Computed values

crystal; space group; case; theory; remark; threshold defect concentration (lowering the lattice thermal conductivity at 300 K by 10%) [cm⁻³]; threshold defect concentration (lowering the lattice thermal conductivity at 300 K by 50%) [cm⁻³]
AlSb; F-43m; vacancy on Sb's site, charge +3, no free-carrier scattering; r2SCAN + T-matrix and Boltzmann transport; "this method missed its lab check on dopants that give free carriers; the defect's scattering is probably a little low; a lower structure may have been missed; this charge state may not be the stable one"; 1.4e+18; 1.6e+19